First-principles data

PBEsol on HSE06 geometries predicts that a rhodium-for-hafnium substitution in baddeleyite-type hafnium oxide (charge +2, spin 3/2, about C1 symmetry, nucleus: O with 1 Rh at 1.85 Å and 2 Hf at 2.25 to 2.45 Å, 1.85 Å from the atom with the most spin) (remark: a lower, rearranged state exists) has a Fermi contact hyperfine coupling a_iso of ¹⁷O of -7.54 MHz, an anisotropic ¹⁷O hyperfine coupling constant b (A∥ = a + 2b) of 12.1 MHz, a nuclear quadrupole coupling constant of ¹⁷O of -3.62 MHz and a Voronoi atomic spin population ρ of 0.471 electrons.